HSE06 on r²SCAN geometries predicts that a primary knock-on fluorine atom in aluminum fluoride (α-AlF3 structure, PKA bonded to 2 Al, 176-atom cell, T = 0 K, PKA direction [-0.81 -0.19 1 0.1], 79° off the closest bond direction, path passing 0.8 Å from the F atom 3.3 Å downstream, one run with E_PKA = 35.7 eV) (remark: not checked against measurements) has a maximum potential energy along the trajectory relative to the perfect crystal of 24.80 eV.

PBEsol on r²SCAN geometries predicts that a primary knock-on antimony atom in gallium antimonide in F-43m (PKA coordinated by 4 Ga, 144-atom supercell, 0 K, recoil about 3° off [110] and 33° from the direction to a bonded neighbor, impact parameter 0.2 Å with the Sb atom 4.3 Å ahead, single trajectory, PKA energy 15.7 eV) (remark: not checked against measurements) has a maximum potential energy along the trajectory relative to the perfect crystal of 10.68 eV.

HSE06 on r²SCAN geometries gives a primary knock-on oxygen atom in silica (α-quartz lattice, CN = 2 (Si), N_atoms = 180, T = 0 K, angle of recoil to [10-10] ≈ 3°, to an outward bond vector = 28°, impact parameter b = 0.8 Å for Si at 1.4 Å along the recoil direction, E_PKA = 35.7 eV, single run) (remark: not checked against measurements) a maximum potential energy along the trajectory relative to the perfect crystal of 26.66 eV.

r²SCAN gives a primary knock-on phosphorus atom in gallium phosphide in F-43m (struck atom bonded to 4 Ga, 15.7 eV transferred, single event, 144 atoms per cell, 0 K, initial momentum along [1 0.08 0.09], 55° off the direction to a bonded atom, Ga lying 4.3 Å downrange at a lateral offset of 1.4 Å) (remark: not checked against measurements) a maximum potential energy along the trajectory relative to the perfect crystal of 12.81 eV.

HSE06 on r²SCAN geometries predicts that a primary knock-on tungsten atom in tungsten disulfide (2H polytype (6 S neighbours), 150-atom box at 0 K on the r2SCAN+rVV10 lattice, knock-on velocity parallel to [-0.32 1 -0.68 -0.47], 16° from head-on at a bonded neighbour, clearing the S atom 2.3 Å ahead by 0.7 Å, single 18.8 eV knock-on run) (remark: not checked against measurements) has a maximum potential energy along the trajectory relative to the perfect crystal of 16.43 eV.